{"compound": "underdense amorphous InGaZnO₄ of density 5.53 g/cm³", "system": "O atom (bonded to 2 In and 1 Zn; to 3 In and 1 Zn without the defect; 3.77 Å from the defect) at an O vacancy holding one H (charge -1; as H on metal; the missing O was bonded to 2 In and 1 Ga; nearest metals In at 1.9 Å, Ga at 1.9 Å, In at 2.1 Å, Zn at 3.9 Å and Zn at 3.9 Å)", "method": "r²SCAN", "remark": "not checked against measurements; a learned potential made the glass; metals trap two of the electrons, and in HSE06 such forms are almost never as stable as charge +1; without the cell's charged background, about 0.2 eV higher per unit of positive charge; with the core hole its sign may differ", "initial-state O 1s binding-energy shift (relative to its element's mean in the defect-free film) [eV]": -0.35, "initial-state O 1s binding-energy shift (relative to the same atom without the defect) [eV]": -0.09}